Simulation summary

solid Cr(tmeda)(BH4)2, molecular crystal, space group C2/c, 2 formula units per primitive cell / rev-vdW-DF2 / mean bond length ⟨d(Cr–N)⟩: 2.142 Å / mean bond length ⟨d(Cr–B)⟩: 2.384 Å / closest intermolecular B···H contact: 2.69 Å / smallest intermolecular H–H separation: 2.11 Å / closest intermolecular C···H contact: 2.95 Å / closest intermolecular Cr···B contact: 4.28 Å